DFT (r2SCAN) predicts that a (110)-oriented surface of La2InGa intermetallic (P4/mmm, tetragonal) (5.4 Å slab) (remark: doubtful) has a density of states within about 0.2 eV of the Fermi level of 0.717 states/eV per atom.
WC predicts that MoNi4 intermetallic (I4/m, tetragonal) has a density of states within about 0.2 eV of the Fermi level of 1.039 states/eV per atom.
DFT (r2SCAN) gives a (0001) slab of MgAg3 intermetallic (slab thickness of about 7 Å) a density of states within about 0.2 eV of the Fermi level of 0.307 states/eV per atom.
DFT (r2SCAN) gives the Ba2N2At(010) surface (C2/c, monoclinic) (4.4 Å slab) (remark: doubtful) a density of states within about 0.2 eV of the Fermi level of 0.363 states/eV per atom.
DFT (LDA) predicts that a (110) slab of Y5RuCu4 intermetallic (t ≈ 7 Å, outermost Cu atoms replaced with Pd) has a density of states within about 0.2 eV of the Fermi level of 0.696 states/eV per atom.
DFT (LDA) predicts that RuIr5 intermetallic (P4/mmm, tetragonal) has a density of states within about 0.2 eV of the Fermi level of 0.919 states/eV per atom.
HISS gives the (101) surface of Sc3Pt2In (P4/mmm) (9.4 Å film) a density of states within about 0.2 eV of the Fermi level of 0.419 states/eV per atom.
MVS gives MgRh3In2 intermetallic (P-3m1, trigonal) a density of states within about 0.2 eV of the Fermi level of 0.222 states/eV per atom.
DFT (r2SCAN) gives the (10-10) surface of MgRuAs (P-62m) (11.6 Å film) a density of states within about 0.2 eV of the Fermi level of 0.572 states/eV per atom.
mBEEF gives Y2NiZn intermetallic (P4/mmm, tetragonal) a density of states within about 0.2 eV of the Fermi level of 0.596 states/eV per atom and a mean Fermi velocity of 4.830 10⁵ m/s.
r²SCAN+SOC gives the (010) surface of Ir5Pt (Cmmm) (5.8 Å film) a density of states within about 0.2 eV of the Fermi level of 1.196 states/eV per atom.
rev-vdW-DF2 predicts that Ga2SbS4 (I4/m, tetragonal) has a density of states within about 0.2 eV of the Fermi level of 0.642 states/eV per atom.
DFT (PBEsol) gives CrMn2GeN (I4/mcm, tetragonal) (remark: doubtful) a density of states within about 0.2 eV of the Fermi level of 0.629 states/eV per atom, a spin polarisation near the Fermi level of -40.51 %, a shear modulus (Hill average) of 119.9 GPa, a Young's modulus (Hill average) of 306.1 GPa, an elastic constant C11 of 452.8 GPa and an elastic constant C12 of 145.5 GPa.
hybrid DFT (HSE06) predicts that the (001) surface of Pt7Ag5 (C2/m) (20.6 Å film) has a density of states within about 0.2 eV of the Fermi level of 0.435 states/eV per atom.
BLYP gives a (010)-oriented surface of palladium nickel germanide (PdNi2Ge2) (Pm, monoclinic) (12.9 Å slab) a density of states within about 0.2 eV of the Fermi level of 0.497 states/eV per atom.
HSE12s predicts that a (10-10)-oriented surface of YRh4Ga2Al intermetallic (R-3m, rhombohedral) (3.7 Å slab) has a density of states within about 0.2 eV of the Fermi level of 0.366 states/eV per atom.
DFT (PBEsol) gives a (11-20)-oriented surface of tantalum vanadium chromium carbide (TaVCrC2) (R3m, rhombohedral) (4.5 Å slab) a density of states within about 0.2 eV of the Fermi level of 0.748 states/eV per atom.
r²SCAN+D3(BJ)-ATM gives zirconium tantalum tungsten carbide (ZrTa2WC4) (R3m, rhombohedral) a density of states within about 0.2 eV of the Fermi level of 0.303 states/eV per atom.
optB88-vdW gives a (110) slab of niobium palladium arsenide (Nb5Pd4As4) (t ≈ 7 Å, outermost Pd atoms replaced with Pt) a density of states within about 0.2 eV of the Fermi level of 0.532 states/eV per atom.
hybrid DFT (HSE06) gives MgLa2Al (Fm-3m) a density of states within about 0.2 eV of the Fermi level of 0.600 states/eV per atom and a mean Fermi velocity of 3.153 10⁵ m/s.
r²SCAN+rVV10 gives a (010)-oriented surface of tungsten indium oxide (WInO4) (Cmmm, orthorhombic) (7.0 Å slab) a density of states within about 0.2 eV of the Fermi level of 0.629 states/eV per atom.
hybrid DFT (HSE06) predicts that a (100)-oriented surface of Mn2Fe3Ni2 intermetallic (C2/m, monoclinic) (4.9 Å slab) (remark: not the ground state) has a density of states within about 0.2 eV of the Fermi level of 0.311 states/eV per atom, a spin polarisation near the Fermi level of -26.90 % and a largest spin moment on one atom of 3.674 μB.
DFT (r2SCAN) predicts that the (110) surface of TaNbMoCr (F-43m) (8.9 Å film) has a density of states within about 0.2 eV of the Fermi level of 1.017 states/eV per atom.
DFT (LDA) gives the (010) surface of Sc3NiZn2 (Cmmm) (13.7 Å film) (remark: doubtful) a density of states within about 0.2 eV of the Fermi level of 0.819 states/eV per atom.